- Ti2NbC2N (I4mm), neutral point defect V_Ti (next to 5 C and 1 N), supercell size: 30 atoms: hybrid DFT (HSE06) density of states within about 0.4 eV of the Fermi energy 0.222 states/eV per atom
- Co3Cu5 (Fmmm): rMS-RPBEl density of states within about 0.4 eV of the Fermi energy 0.619 states/eV per atom, spin polarization around the Fermi energy -51.50 %, largest local magnetic moment (spin contribution) 1.823 μ_B
- YCoSb2 (P4/nmm), neutral point defect V_Y, supercell size: 32 atoms: hybrid DFT (HSE06) density of states within about 0.4 eV of the Fermi energy 0.329 states/eV per atom, spin polarization around the Fermi energy -20.16 %, total magnetization of the cell 14.77 μ_B, largest local magnetic moment (spin contribution) 1.827 μ_B
- Nb8Mn3Fe5 (Pm-3m): BLYP density of states within about 0.4 eV of the Fermi energy 0.881 states/eV per atom, spin polarization around the Fermi energy 41.88 %, largest local magnetic moment (spin contribution) 1.266 μ_B